First-principles data

Crystal & System & Method & Remark & Electron-impact total ionization cross section (TICS) at 100 eV [Å²] & Electron-impact total ionization cross section (TICS) at 200 eV [Å²] & Electron-impact total ionization cross section (TICS) at 500 eV [Å²] & Electron-impact total ionization cross section (TICS) at 1000 eV [Å²] \\
\hline
gaseous BCl2Br & name: bromodichloroborane & binary-encounter-Bethe (BEB) theory on G0W0 levels//ωB97X-D3(BJ) & not checked against measurements & 11.7 & 8.94 & 5.07 & 3.03 \\
gaseous GeMe2F2 & name: difluorodimethylgermane & binary-encounter-Bethe (BEB) theory on G0W0 levels//ωB97X-D3(BJ) & not checked against measurements & 10.9 & 9.17 & 5.63 & 3.47 \\